Within PBEsol+DMFT, L12 Pt3Co is found to have a largest screened d-shell local moment in the paramagnetic phase of 1.755 Bohr magnetons and an instantaneous d-shell moment (maximum over sites) of 1.976 Bohr magnetons.
In3BP4 [P-4m2, tetragonal] was studied in TM, where its formation energy equals 0.07 eV/atom.
HfSrO3 [R-3, rhombohedral] was studied in DFT-r2SCAN, where its a-axis length equals 5.648 Å, its unit-cell parameter c equals 16.07 Å, its crystal density equals 7.051 g/cm3, its mean NN distance equals 2.131 Å, its minimum distance from O to its nearest neighbors equals 2.051 Å and its maximum first-shell bond length around oxygen equals 2.156 Å. Experiment gives HfSrO3 (orthorhombic perovskite, Pnma) a density of 7.6 g/cm³.
SnAu [P21/m, monoclinic] was studied in r²SCAN+rVV10, where its calculated band gap E_g equals 0.00 eV. Experiment gives SnAu (B8_1, P63/mmc) a band gap of 0 eV (a metal, no gap).
PtMn3 [Pm-3m, cubic] was studied in rMS-RPBEl (remark: doubtful), where its mean atomic volume equals 12.0 Å³/atom.
Ca2Au2AsP [C2/m] was studied in DFT-PBEsol, where its crystal density equals 7.638 g/cm3, its mean NN distance equals 2.671 Å, its a-axis length equals 17.36 Å, its cell parameter along the b axis equals 4.309 Å, its unit-cell parameter c equals 7.461 Å and its β (conventional cell) equals 115.4 deg.
KRbBr2F2 [Cmcm, orthorhombic] (-1.5% biaxial strain in the (100) plane) was studied in DFT-r2SCAN, where its ε_s equals 7.7.
Within MACE-MPA-0 (machine-learned potential), Sn8PtZn3 [Pm-3m, cubic] (remark: without LO-TO splitting) is found to have a highest Γ-point phonon frequency of 129 1/cm.
Within CHGNet 0.3.0+D3(BJ) (machine-learned potential), Te2Se [P63mc, hexagonal] (remark: doubtful: it relaxed to a cell whose proportions differ from the given one's by over 8%) is found to have a mean atomic volume of 26.9 Å³/atom.
Within SevenNet-0 (machine-learned potential), AlAgCsF6 [C2, monoclinic] (remark: doubtful) is found to have a formation energy of -2.59 eV/atom.
MgIn2Se2S2 [P1] was studied in r²SCAN50 (remark: doubtful: it includes the strain energy of another functional's geometry), where its mixing enthalpy with respect to I-4 MgIn2Se4 and I-4 MgIn2S4 equals 2.638 meV atom⁻¹.
NbIrCo [P63/mmc] (at 4 GPa) was studied in PET-OMAD-S (machine-learned potential), where its mean atomic volume equals 13.4 Å³/atom.